Calculated properties

PET-MAD-S 1.6 (machine-learned potential) predicts that CaGeMg [P4/nmm] has a K0 of 48 GPa.